compound	space group	system	theory	remark	result
monoclinic Na3ZnF6	C2/m, monoclinic	-	vdW-DF-C09	-	mean density of states in a window of roughly ±0.2 eV centred on E_F 1.110 states/eV per atom
MgCaNi2P2	P-3m1	-	DFT (r2SCAN)	-	formation enthalpy -0.8 eV atom⁻¹
tetragonal MgV2Rh3	P4/mmm, tetragonal	-	DFT-PBEsol	-	mean density of states in a window of roughly ±0.2 eV centred on E_F 1.114 states/eV per atom; spin polarization ratio near the Fermi energy 1.13 %; isotropic shear modulus μ (Hill approximation) 78.37 GPa; Young's modulus (Voigt–Reuss–Hill average) 205.5 GPa; elastic stiffness coefficient c11 291.8 GPa; elastic stiffness coefficient c12 116.6 GPa
orthorhombic Ta4Au	Fmmm, orthorhombic	(010)-plane biaxial strain: -3%	hybrid DFT (HSE06)	-	mean density of states in a window of roughly ±0.2 eV centred on E_F 0.730 states/eV per atom; ΔE vs. the undeformed cell 34.52 meV/atom; mean biaxial stress (tension positive) -10.18 GPa
cubic Sr2Ru	Fm-3m, cubic	-	PBEsol+DMFT	-	largest lasting magnetic moment of any d shell in the paramagnetic regime 0.374 Bohr magnetons; instantaneous d-shell moment (maximum over sites) 1.229 Bohr magnetons; quasiparticle mass enhancement 1.705
WV2SiC4	P3m1	-	DFT (r2SCAN)	-	mean density of states in a window of roughly ±0.2 eV centred on E_F 0.535 states/eV per atom
La2ZnGa3Al4	P-4m2	-	r²SCAN+SOC	-	mean density of states in a window of roughly ±0.2 eV centred on E_F 0.391 states/eV per atom
tetragonal Ba2AuCu	P4/mmm, tetragonal	-	DFT-PBEsol	-	lowest zone-center optical phonon frequency (negative if imaginary) 44.37 cm^-1; ρ_ph(300 K) in the ab plane 27.52 uOhm cm; phonon-limited electrical resistivity ρ_c at 300 K 30.45 uOhm cm; λ_ep 0.644; mean free path of electrons at 300 K 4.199 nm
tetragonal Cu2InGaS4	I-4, tetragonal	-	HISS	-	calculated E_gap 2.2 eV
monoclinic CsTl2TaO4	Cm, monoclinic	-	TPSS	doubtful: it includes the strain energy of another functional's geometry	formation enthalpy -1.8 eV atom⁻¹
tetragonal In4Co	I4/mmm, tetragonal	-	hybrid DFT (HSE06)	-	volume per atom 22 Å³/atom
trigonal CsGeSbI6	P312, trigonal	under an applied pressure of 4 GPa	hybrid DFT (HSE06)	-	lattice parameter a 7.572 Å; c lattice constant 7.206 Å; mass per unit volume 5.053 g/cm3; average nearest-neighbor distance 2.986 Å; minimum first-shell coordination distance d_min of Sb 2.960 Å; largest Sb–ligand distance in the first coordination shell 2.960 Å
Mg2Cd2Zn2Se3S3	P1	-	hybrid DFT (HSE06)	-	direction-averaged hole mass m_h (harmonic mean) 0.426 m₀; isotropic shear modulus μ (Hill approximation) 21.71 GPa; Young's modulus (Voigt–Reuss–Hill average) 57.94 GPa; highest Gamma-point phonon wavenumber of the calculated cell 345.0 cm^-1; ΔE_mix vs. Cm MgCdZnSe3 and Cm MgCdZnS3 2.005 meV/atom; Poisson's ratio (Voigt–Reuss–Hill average) 0.334
La2InCu	Fm-3m	on the lattice of La2AgCu	BEEF-vdW	-	mean density of states in a window of roughly ±0.2 eV centred on E_F 1.116 states/eV per atom; Fermi-surface average of v_F 2.640 10⁵ m/s
Mg2HfO4	C2/m	-2.25% biaxial strain in the (100) plane	TASK	-	calculated E_gap 6.0 eV
rhombohedral HgInAsSe	R3m, rhombohedral	-	DFT (r2SCAN)	-	elastic stiffness coefficient c44 18.70 GPa; Poisson's ratio (Voigt–Reuss–Hill average) 0.324; longitudinal wave velocity of the polycrystalline aggregate 3.483 km s⁻¹; isotropic aggregate V_S 1.778 km s⁻¹; Debye temperature (elastic) 192.9 K